compound & case & theory & remark & stable charge with the Fermi level at the VBM of amorphous HfO2 [e] & stable charge with the Fermi level at the CBM of amorphous HfO2 [e] \\
\hline
defect complex of an oxygen vacancy and an added nitrogen atom near the a-HfO2/a-SiO2 heterointerface (model 2) & within non-crystalline HfO2, 0.3 Å from interface no. 1 & HISS & one site in one model; shallow levels aren't counted; the passivant doesn't stay bonded at the defect; includes a wider rearrangement of the stack; a more oxidized form may be more stable; its depth differs with its charge & 5 & -1 \\